Mo₄Co₂C (space group Fd3̄m, No. 227) by DFT-r2SCAN → intraband plasma frequency 2.72 eV, Fermi-surface rms average of v_F 2.67 ×10⁵ m/s, product of electrical resistivity ρ and carrier mean free path λ 19.8 ×10⁻¹⁶ Ω m², spin polarization P of the electric current 62 %
CaPd₄Au₈ (space group I4/mmm, No. 139) by DFT-r2SCAN → intraband plasma frequency 4.91 eV, Fermi-surface rms average of v_F 7.36 ×10⁵ m/s, product of electrical resistivity ρ and carrier mean free path λ 15.7 ×10⁻¹⁶ Ω m², lowest Drude plasma frequency 4.47 eV, plasma frequency along the direction where it is highest 5.12 eV, product of resistivity and electron mean free path along the most favourable axis 15.0 ×10⁻¹⁶ Ω m²